First-principles data

Calculations on CaIrSiN (#129) with DFT-r2SCAN yield a wavelength (dip in reflectance) of 450 nm and a reflectance (dip in reflectance) of 24 %.

With DFT-r2SCAN, we obtain for LaRh2Al2 (#129) a wavelength (dip in reflectance) of 630 nm and a reflectance (dip in reflectance) of 52 %.

With DFT-r2SCAN, we obtain for Ag2Au3Al2 (#12) a wavelength (dip in reflectance) of 630 nm and a reflectance (dip in reflectance) of 62 %.

Calculations on MgIn4GeSe8 (R3m) with r2SCAN+rVV10 yield a wavelength (dip in reflectance) of 480 nm and a reflectance (dip in reflectance) of 27 %.

Calculations on Mg6AgGa2 (#12) with DFT-r2SCAN yield a wavelength (dip in reflectance) of 630 nm and a reflectance (dip in reflectance) of 80 %.

With DFT-r2SCAN, we obtain for ScPdPtAl (#216) a wavelength (dip in reflectance) of 400 nm and a reflectance (dip in reflectance) of 27 %.

Calculations on CaMoB4 (#191) with DFT-r2SCAN yield a wavelength (dip in reflectance) of 490 nm and a reflectance (dip in reflectance) of 37 %.

Calculations on TiS5 (Cmcm) with r2SCAN+rVV10 yield a wavelength (dip in reflectance) of 650 nm and a reflectance (dip in reflectance) of 37 %.